Cd<sub>C</sub> in 4H-SiC (polytype 4H, site C(h), charge state 0, 2 unpaired e⁻) was studied in r²SCAN, where its minimum cadmium–silicon separation r<sub>min</sub> equals 2.25 angstrom, its spring constant for stretching between cadmium and the closest silicon atom equals 15.2 eV/Å², its d(Cd–Si) for the 2nd–4th nearest Si atoms equals 2.29 angstrom and its k<sub>stretch</sub>(Cd–Si) for the 2nd–4th closest Si atoms to Cd equals 12.5 eV/Å².

Within PW6B95-D3(BJ)//ωB97X-D3(BJ), the post-reaction complex of the gas-phase protolysis Co(CH<sub>2</sub>CHCH<sub>2</sub>)(CO)<sub>3</sub> + H<sub>2</sub>O<sub>2</sub> → Co(OOH)(CO)<sub>3</sub> + CH<sub>3</sub>CHCH<sub>2</sub> (2S+1 = 1) (remark: not checked against measurements) is found to have an enthalpy change from the free reactants at 298 K of -4.4 kJ/mol.

Within r²SCAN, a Ga atom (bonded to 4 O; 3.98 Å from the defect) at an O vacancy (charge +2; the missing O was bonded to 2 Ga and 2 Zn; nearest metals Ga at 2.1 Å, Ga at 2.3 Å, Zn at 2.4 Å, Zn at 2.7 Å and Ga at 3.6 Å) in non-crystalline Ga-Zn oxide of metal composition Ga:Zn = 2:1 (remark: such values missed their lab check; a learned potential made the glass; the sign means little, as η is near 1) is found to have a C_Q (e²qQ/h) of ⁷¹Ga of 17.7 MHz and an EFG asymmetry parameter η of 0.90.

An O atom (bonded to 1 Ga at 1.95 Å, 1 W at 1.96 Å and 1 Zn at 2.00 Å; bonded to the added W; 1.6 Å into the amorphous InGa3Zn2O8 from the interface) at W on Ga's site with added H (charge +4; 2.5 Å into the amorphous InGa3Zn2O8 from the interface) in a stack of amorphous Al2O3 on amorphous InGa3Zn2O8 was studied in r2SCAN ΔSCF on HSE06 geometries (remark: atoms' shifts narrowly missed their lab check; one small model of the interface; includes a wider rearrangement of the stack; an unsure alignment; a lower structure may be missing), where its core-level shift (CLS) of O 1s from its mean binding energy inside the pristine (defect-free) amorphous InGa<sub>3</sub>Zn<sub>2</sub>O<sub>8</sub> equals 0.67 eV.

a (0001)-cut slab of B4 (wurtzite, P63mc) GaN with 6 cationic layers and vacuum on both sides (2×2 slab, F⁻ on the positive side and H⁺ on the negative side, each at a coverage of 4 per 35 Å²) was studied in r2SCAN+rVV10 (remark: not checked against measurements; the relaxation didn't fully converge), where its avg. F bond length (F CN = 2, positive polar face) equals 2.08 angstrom, its average net atomic charge (Bader) of fluorine with 2 cation neighbors at the polarization's positive face equals -0.76 e, its avg. F bond length (F CN = 3, positive polar face) equals 2.17 angstrom, its average net atomic charge (Bader) of fluorine with 3 cation neighbors at the polarization's positive face equals -0.77 e, its avg. N bond length (N CN = 4, positive polar face) equals 1.97 angstrom and its average net atomic charge (Bader) of nitrogen with 4 cation neighbors at the polarization's positive face equals -1.53 e.

Within ωB97M-V/SMD//B3LYP-D4, the aqueous oxidation of the Ge-H bond of Ge(SiH3)3-H (a cluster model of SiGe) by peracetic acid with HF (3 further explicit waters, etchant at 1 mol/L, its parts already together, one-step oxidation) (remark: this method missed its lab check; probably too high, as this functional overestimates saddles with a long O-O bond) is found to have a G(TS) − G(separated reactants) at 25 °C for forming Ge-O and H-O while breaking Ge-H and O-O of 127.3 kJ/mol.

Within r2SCAN+rVV10, yttrium-doped HfO<sub>2</sub> in the polar Pca2_1 phase, Y on 6.25% of cation sites with compensating V_O on 1.56% of O sites (ε = -3% (biaxial), (001) film, Hf<sub>30</sub>Y<sub>2</sub>O<sub>63</sub> SQS supercell, uniform P reversal along the tetragonal-mediated path) (remark: this method missed its lab check; real films switch at far lower fields) is found to have an E<sub>c</sub>,int from the path's maximum slope, forward direction of 15.3 MV/cm and a homogeneous-switching coercive field from the path's steepest slope, backward of 12.8 MV/cm.

An O atom (bonded to 2 In and 2 Zn at 1.93 to 2.30 Å) in amorphous mixed oxide of indium, gallium and zinc in the atomic proportions 5:1:3 (pristine, quenched model 6) was studied in HSE06 on r2SCAN geometries (remark: such values missed their lab check; a learned potential made the glass), where its ¹⁷O quadrupolar coupling constant C_Q equals 2.75 MHz.

the reaction Hf(MeCp)2* → Hf(MeCp)* + (MeCp)* on Si-terminated HfSi(210) (axes b < c < a) was studied in r2SCAN+rVV10//rev-vdW-DF2 (remark: the same calculation in rev-vdW-DF2 missed its lab check), where its E<sub>a</sub> from the adsorbed reactant equals 0.83 eV.

Within r²SCAN, cleavage through a sheet of Re on Ir sites in the (111) plane of Ir [Fm-3m, No. 225] (3.91 Re atoms/nm² (1 per 4 primitive surface cells), charge-neutral supercell, cleaved between atomic layers 2.22 Å apart, Re on the relaxed cleavage surface) is found to have a q<sub>Bader</sub>(Re) of 0.67 e, a d<sub>min</sub>(Re-Ir) of 2.62 angstrom and a vertical position of Re with respect to the outermost host atom (positive outward) of -0.06 angstrom.

N on Ge's site with added H near the interface of pseudomorphic Si0.5Ge0.5 on Si(001) (3.1 Å into the Si0.5Ge0.5 from interface 1) was studied in r²SCAN (remark: one site in one model; not checked against measurements), where its binding energy with respect to atomic H (positive = exothermic binding), q = -1 → -1 equals 2.51 eV and its energy cost of removing the bound H as a free atom with E<sub>F</sub> at the conduction band edge of Si<sub>0.5</sub>Ge<sub>0.5</sub> equals 2.51 eV.

Within r²SCAN, N<sub>O</sub> in cassiterite (SnO<sub>2</sub>) (spin magnetic moments of 1 and 2 μB in charge states +4 and +3, respectively, metastable in charge state +4) (remark: it has rearranged away from the named sites; the same atoms are lower as another defect; one charge is never the lowest (negative U); one charge would lose its carrier to a band) is found to have a configuration-coordinate difference ΔQ between the q = +4 and q = +3 equilibrium geometries of 6.27 amu^½ Å and a largest atom displacement on changing charge state, +4/+3 of 0.61 angstrom.

Within r²SCAN, a Zn atom (bonded to 4 O at 1.93 to 2.13 Å) in non-crystalline In-Zn oxide of metal composition In:Zn = 1:2 (pristine, quenched model 6) (remark: such values missed their lab check; a learned potential made the glass) is found to have a C_Q (e²qQ/h) of ⁶⁷Zn of 19.6 MHz and an EFG asymmetry parameter η of 0.67.

An O atom (bonded to 2 In and 2 Zn at 1.91 to 2.22 Å) in non-crystalline In-Zn oxide of metal composition In:Zn = 1:3 (pristine, quenched model 7) was studied in r²SCAN (remark: such values missed their lab check; a learned potential made the glass), where its ¹⁷O quadrupolar coupling constant C_Q equals 3.90 MHz and its EFG asymmetry parameter η equals 0.66.

H interstitial defect in the vicinity of the orthorhombic Hf<sub>0.5</sub>Zr<sub>0.5</sub>O<sub>2</sub>(100)/a-Al<sub>2</sub>O<sub>3</sub> interface (0.9 Å into the orthorhombic Hf0.5Zr0.5O2 from interface 2, bonded to 1 O at charge +1, bonded to 1 Al + 1 Hf + 1 Zr at charge -1) was studied in r²SCAN (remark: one site in one model; shallow levels aren't counted), where its lowest-energy charge state with the Fermi level at the valence-band maximum of orthorhombic Hf<sub>0.5</sub>Zr<sub>0.5</sub>O<sub>2</sub> equals 1 e and its favoured charge state with the Fermi level at the conduction band edge of orthorhombic Hf<sub>0.5</sub>Zr<sub>0.5</sub>O<sub>2</sub> equals -1 e.

Within r2SCAN+rVV10, a shorted capacitor of wurtzite Al0.67Sc0.33N (0001) between Mo(110) electrodes (8 cation planes thick, ordered alloy with zigzag chains of the rarer cation, bcc Mo strained to fit the film, abrupt single-domain model, with W in place of the metal of the electrode's first plane at its top interface, polarized away from the top interface, planes counted from the interface that the polarization points away from) (remark: not checked against measurements) is found to have a N(E<sub>F</sub>) in cation plane 1 of 0.050 per eV per cation, a N(E<sub>F</sub>) in cation plane 2 of 0.0052 per eV per cation, a N(E<sub>F</sub>) in cation plane 3 of 0.00067 per eV per cation, a N(E<sub>F</sub>) in cation plane 4 of 0.00011 per eV per cation, a N(E<sub>F</sub>) in cation plane 5 of 0.00024 per eV per cation and a N(E<sub>F</sub>) in cation plane 6 of 0.0013 per eV per cation.